Crystal	Symmetry	Method	Remark	Enthalpy of mixing ΔH_mix from the Imm2 end members BeZn₂SSe₂ and BeZn₂STe₂ [meV per atom]
Zn₂BeSTeSe	C2	r2SCAN+D3(BJ)	doubtful: it includes the strain energy of another functional's geometry	9.223